compound, space group, case, method, remark, result
A-lanthanum(III) oxide, -, "Y-H pair (Y(La)–H(i)), charge 0, spin 1/2, about Cs symmetry, nucleus: O with 4 La at 2.36 to 2.43 Å and 1 H at 2.46 Å, 2.46 Å from the atom with the most spin, mean of 2 alike", hybrid DFT (HSE06), this charge is never the stable one, p-orbital spin population in the atom's PAW sphere 0.054 electrons
dimer-reconstructed Si(100)-(2×1) surface with each dimer atom capped by one F, -, "etch step (*Si)SiF3 + Br(g) → *Si• + SiBrF3(g) (Br• breaking the last Si-Si back bond; once the site has reacted with 2 F2), surface area of 1.18 nm² per cell", HSE06-D3(BJ)//r²SCAN+rVV10, not checked against measurements; its electronic state is in doubt, product desorption energy 0.50 eV
cubic indium sesquioxide, Ia-3, cubic bixbyite under relaxed (011)[11-1] shear, RPBE, not checked against measurements; earlier instabilities weren't tested, critical engineering shear strain at the stress peak 22.8 %
layer of (001)-oriented m-HfO2 with an amorphous SiO2 underlayer, -, Hf atom (bonded to 1 H at 2.06 Å and 7 O at 2.08 to 2.48 Å; bonded to the added H; 4.0 Å into the monoclinic HfO2 from the interface) at interstitial H (charge -1; 4.2 Å into the monoclinic HfO2 from the interface) in a stack, hybrid DFT (HSE06), one small model of the interface, ground-state IAO charge of Hf 1.48 e
"AlN with dual cation substitution by Mg (25%) and W (8.33%) in the layered-hexagonal (h-BN-type) phase, layers held planar", -, "stress-free, Al32Mg12W4N48 SQS supercell, one configuration", DFT-LDA, "the same calculation in HSE06 missed its lab check; a structure has almost no gap, so the k-mesh may be too coarse", calculated band gap (counting any defect levels) 0.00 eV
diamond (carbon), -, "S–vacancy pair (SC–VC), lowest-energy configuration for each charge state", DD-r²SCAN, -, "relaxation volume for q = -1, EF at the VBM 2.8 Å^3; Ω_rel for q = -1 with EF at the conduction-band minimum 1.9 Å^3; dE_f/dε_∥ ((001) biaxial strain, tension positive, charge state -1, EF = E_VBM) -146 meV/%; lowest slope of formation energy vs. tensile strain among defect orientations, uniaxial stress along [110], charge -1, Fermi level at the valence band maximum -201 meV/%; maximum strain derivative of the defect formation energy over orientations, uniaxial tension along [110], charge state -1, Fermi level at the VBM 57 meV/%"
bare (11-20) face of 4H-SiC, -, "etch step F2(g) → F (on 1 C) + F (on 1 Si) (F2 breaking its F-F bond), surface area of 1.07 nm² per cell", r²SCAN+rVV10, -, "reaction ZPE change, ΔZPE_rxn (product minus separated reactants) 0.07 eV"
Si vacancy near the Si4O5N2/Si(001) interface, -, "Si side of interface 1, 7.7 Å in, site bound to 4 Si", DFT (r2SCAN), one site in one model; a broken-symmetry spin state; the same calculation in HSE06 missed its lab check, "trap energy ET − EV for the 0/-1 transition, referenced to the Si valence band 0.51 eV"
a-InGaZnO (In:Ga:Zn = 3:1:1), -, "O atom (neighbours Zn at 1.90 Å (which has 4 O), Zn at 1.91 Å (5 O), In at 2.01 Å (4 O); 1.8 Å from the defect) at an O vacancy with one H 4.0 Å away (charge -1; as H on metal; the missing O was bonded to 2 In and 2 Zn; the metals nearest to the vacant site are Ga at 1.6 Å, In at 1.6 Å, Zn at 2.1 Å, Ga at 3.2 Å and Zn at 3.4 Å)", HSE06 ΔSCF on r²SCAN geometries, "not checked against measurements; a learned potential made the glass; it may ionize in a larger cell; metals trap two of the electrons, and in HSE06 such forms are almost never as stable as charge +1; without the cell's charged background, about 0.2 eV higher per unit of positive charge", ΔBE(O 1s) relative to the O mean in the defect-free film -1.44 eV
single Pt adatom on Pt(111) at +3% biaxial strain, -, -, transition-state theory on r²SCAN+rVV10 with PBEsol's prefactor, not checked against measurements; the slab's magnetism may be an artefact, single-path hopping rate in the most favourable direction at 25 °C 13000 s⁻¹; single-path hopping rate in the most favourable direction at 100 °C 590000 s⁻¹; single-path hopping rate in the most favourable direction at 250 °C 4.7e+07 s⁻¹; single-path hopping rate in the most favourable direction at 400 °C 5.4e+08 s⁻¹
2H-molybdenum(IV) selenide, -, Ni incorporated on the Mo sublattice (NiMo), hybrid DFT (HSE06), a charge may not be stable; this method missed its lab check, highest stable defect charge state 1 e; lowest stable charge state -2 e
"fluorinated wurtzite ZnO(10-10), with 11.9 F per nm²", -, "surface Zn atom (bonded to O and 2 F, and to 2 F of the adsorbate; 2.6 Å below the adsorbate-free surface's top heavy atom) beside intact adsorbed MoF6, coverage 0.75 per nm²", r²SCAN on r²SCAN+rVV10 geometries, "the surface is metastable, as it has a lower form; partly dissociated, with a bond stretched by over 18%; at best metastable, as a reacted form is lower; a bond of the surface opens", atoms-in-molecules (AIM) charge on Zn in the ground state 1.44 e; Bader charge of Zn with the core hole (hole charge included) 2.06 e